First-principles data

(0001) face of alpha-quartz SiO2 bearing 9.7 geminal silanols per square nanometer, etch step (*O)Si(OH)3 + H2O(g) + NH3(g) → *OH + NH3(g) + Si(OH)4(g) (H2O breaking the last Si-O back bond, with NH3 as the proton's relay; once the site has reacted with 1 H2O), 1.44 nm² slab model by r2SCAN+rVV10 (remark: this method missed its lab check on barriers; other bonds change too) → E(TS) − E(adsorbed products) 0.39 eV, overall reaction barrier, taken as the greatest climb from any state to a later one on the energy profile including desorption 2.21 eV
stepped Si(001)-2x1:H surface, SB steps, no rebonding at the edge, reaction H* + H* → H2(g) (recombinative desorption) at two neighbouring atoms of a step's edge (Si-H and Si-H), lateral cell area of 4.73 nm² by rev-vdW-DF2//r2SCAN+rVV10 (remark: r2SCAN+rVV10 missed its lab check on barriers; a spin crossing wasn't calculated; its electronic state is in doubt) → reverse activation barrier measured from the adsorbed final state 0.02 eV
otherwise bare Si(001)-2×1 with a single-atomic-layer Ge termination, reaction BH* → B* + H* (decomposition of an adsorbed fragment; the group's H moves to a surface Ge atom that is three or more bonds from its site) bridging neighbouring atoms of two dimers in one row (Ge and Ge), lateral cell area of 2.36 nm² by r2SCAN+rVV10 (remark: this method missed its lab check on barriers; a lower path may exist; a spin crossing wasn't calculated; a state with two lone dangling bonds may have a lower, spin-polarized form; its electronic state is in doubt; the reference surface relaxed to a lower form; the surface rearranged as it relaxed) → reverse barrier 1.39 eV
near-interface Si dangling bond with three Si back-bonds at SiO2/Si(001), 0.7 Å into the Si from interface 2, total charge +1, reaction: Si-H + H in a bond of the channel → bare Si + H2 by HISS (remark: one path at one site in one model; an end point may not be fully relaxed; the same calculation in HSE06 missed its lab check) → reverse barrier 0.33 eV
a C dangling bond (backed by three Si) near the interface of SiO2 on the polar faces of 4H-SiC (model 3), 0.8 Å into the 4H-SiC from interface 2, the C face, (000-1), of 4H-SiC against SiO2, total charge +1, reaction: C-H → bare C + H in a nearby bond by HSE (remark: one path at one site in one model; the bonds that change differ from those named; this method missed its lab check) → reverse barrier 0.84 eV